{"formula": "AgBSe2", "case": "(110)-cut slab, thickness t ≈ 8 Å (ordered-cell indices)", "xc": "sX-LDA", "theoretical Eg^dir [eV]": 2.304}
{"formula": "trigonal GaB3N3P(11-20) surface", "sg": "P3m1", "case": "thickness t = 5.8 Å", "xc": "hybrid DFT (HSE06)", "theoretical Eg^dir [eV]": 1.839}